Calculated properties

Q: What does r2SCAN+rVV10 give for C11H12ClFN2O2 (No. 2)?
A: The energy offset between the first and second valence bands is 0.04 eV.

Task: estimate the r²SCAN result for Ta5Ga3 (No. 140).
Answer: reflectance at a wavelength of 450 nm 46 %, reflectance at a wavelength of 550 nm 47 %, reflectance at a wavelength of 633 nm 49 % and reflectance at a wavelength of 650 nm 49 %

Task: estimate the r²SCAN result for Ca5MgAg4 (No. 123).
Answer: V/N 26.2 A^3/atom

Task: estimate the r²SCAN result for Ca2GeAs2 (No. 36).
Answer: number of 4s electrons per germanium atom in filled states 1.6, Ge 4s-band center vs. VBM (occupied states) -8.58 eV, number of 4p electrons per germanium atom in filled states 2.7, number of 4s electrons per arsenic atom in filled states 1.7, As 4s-band center vs. VBM (occupied states) -10.82 eV and number of 4p electrons per arsenic atom in filled states 4.3

Task: estimate the r2SCAN+rVV10 result for La6Sb3P2Te (No. 12).
Answer: formation energy -1.68 eV/atom

Q: What does r²SCAN give for Sc3Co2Ge3 (No. 63)?
A: The 3d-projected local density of states at the Fermi level per eV per scandium atom is 0.38, the 3d-projected local density of states at the Fermi level per eV per cobalt atom is 0.52, the 4s-projected local density of states at the Fermi level per eV per germanium atom is 0.008 and the 4p-projected local density of states at the Fermi level per eV per germanium atom is 0.15.

Q: What does r²SCAN give for Y3ScRu4 (No. 123)?
A: The elastic stiffness constant C11 is 225 GPa, the elastic stiffness constant C12 is 73.5 GPa, the elastic stiffness constant C13 is 73.9 GPa, the elastic stiffness constant C33 is 229 GPa, the elastic stiffness constant C44 is 37.6 GPa and the elastic stiffness constant C66 is 38.0 GPa.

Q: What does r²SCAN give for YCo3Ga2 (Cmmm)?
A: The magnetic moment per atom is 0.00 Bohr magnetons per atom.